- TaP₄S₅Cl₅ in P1̄, No. 2: r2SCAN+rVV10 shear elastic modulus 5.9 GPa, Young's modulus (Y) 15.3 GPa, negative ratio of transverse to axial strain 0.30, density ρ 2.86 g/cc, bulk modulus B 12.7 GPa, universal elastic anisotropy (A_U) 1.5
- C₂₂H₃₀N₂O₁₂ in P1̄, No. 2: r2SCAN+rVV10 shear elastic modulus 8.9 GPa, Young's modulus (Y) 23.3 GPa, negative ratio of transverse to axial strain 0.31, density ρ 1.55 g/cc, bulk modulus B 16.6 GPa, universal elastic anisotropy (A_U) 8.2
- Na₅(CN₂)₃ in Im3̄m, No. 229: r²SCAN shear elastic modulus 23.7 GPa, Young's modulus (Y) 61.2 GPa, negative ratio of transverse to axial strain 0.29, density ρ 2.12 g/cc, bulk modulus B 49.2 GPa, universal elastic anisotropy (A_U) 0.48
- MgFe(SeO4)2 in I-4m2: r2SCAN+U shear elastic modulus 33.8 GPa, Young's modulus (Y) 90.6 GPa, negative ratio of transverse to axial strain 0.34, density ρ 4.34 g/cc, bulk modulus B 85.1 GPa, universal elastic anisotropy (A_U) 1.3
- BaPdPtAs₂ in I4/mmm, No. 139: r²SCAN shear elastic modulus 41.0 GPa, Young's modulus (Y) 107 GPa, negative ratio of transverse to axial strain 0.31, density ρ 9.25 g/cc, bulk modulus B 94.2 GPa, universal elastic anisotropy (A_U) 0.04
- antiperovskite Nd₃InN: r²SCAN shear elastic modulus 56.8 GPa, Young's modulus (Y) 138 GPa, negative ratio of transverse to axial strain 0.22, density ρ 7.34 g/cc, bulk modulus B 80.9 GPa, universal elastic anisotropy (A_U) 0.05
- Y₂RhPtIn₄ in Amm2, No. 38: r²SCAN shear elastic modulus 36.9 GPa, Young's modulus (Y) 98.4 GPa, negative ratio of transverse to axial strain 0.33, density ρ 8.88 g/cc, bulk modulus B 97.5 GPa, universal elastic anisotropy (A_U) 1.5
- La₄RhAg₂In in R3̄m, No. 166: r²SCAN shear elastic modulus 7.7 GPa, Young's modulus (Y) 22.1 GPa, negative ratio of transverse to axial strain 0.44, density ρ 7.58 g/cc, bulk modulus B 60.0 GPa, universal elastic anisotropy (A_U) 49
- Ca₃Al₂P₄ in C2/c, No. 15: r²SCAN shear elastic modulus 39.5 GPa, Young's modulus (Y) 97.8 GPa, negative ratio of transverse to axial strain 0.24, density ρ 2.47 g/cc, bulk modulus B 61.3 GPa, universal elastic anisotropy (A_U) 0.34 [measured: density 2.474 g/cm³ (monoclinic, 200 K, calculated from X-ray cell)]
- Y₆CoS₅ in C2/m, No. 12: r²SCAN shear elastic modulus 53.6 GPa, Young's modulus (Y) 132 GPa, negative ratio of transverse to axial strain 0.23, density ρ 4.80 g/cc, bulk modulus B 81.4 GPa, universal elastic anisotropy (A_U) 0.34
- Hf₄Ag₃Au in P4mm, No. 99: r²SCAN shear elastic modulus 57.3 GPa, Young's modulus (Y) 150 GPa, negative ratio of transverse to axial strain 0.31, density ρ 13.3 g/cc, bulk modulus B 134 GPa, universal elastic anisotropy (A_U) 1.1
- Zn₂PdF₆ in P3̄1m, No. 162: r²SCAN shear elastic modulus 33.1 GPa, Young's modulus (Y) 89.5 GPa, negative ratio of transverse to axial strain 0.35, density ρ 5.31 g/cc, bulk modulus B 95.8 GPa, universal elastic anisotropy (A_U) 1.0
- Mn₂Si₂O₇ in Cmcm, No. 63: r2SCAN+U shear elastic modulus 39.1 GPa, Young's modulus (Y) 103 GPa, negative ratio of transverse to axial strain 0.32, density ρ 3.47 g/cc, bulk modulus B 86.6 GPa, universal elastic anisotropy (A_U) 3.8
- LaRh₅Si₂ in Immm, No. 71: r²SCAN shear elastic modulus 66.7 GPa, Young's modulus (Y) 178 GPa, negative ratio of transverse to axial strain 0.33, density ρ 9.17 g/cc, bulk modulus B 178 GPa, universal elastic anisotropy (A_U) 0.59
- Y3PtN in Cmcm: r²SCAN shear elastic modulus 32.5 GPa, Young's modulus (Y) 88.3 GPa, negative ratio of transverse to axial strain 0.36, density ρ 7.61 g/cc, bulk modulus B 104 GPa, universal elastic anisotropy (A_U) 4.0
- ZrMn₂Ga₄ in I4/mmm, No. 139: r²SCAN shear elastic modulus 66.6 GPa, Young's modulus (Y) 163 GPa, negative ratio of transverse to axial strain 0.22, density ρ 7.34 g/cc, bulk modulus B 96.8 GPa, universal elastic anisotropy (A_U) 0.39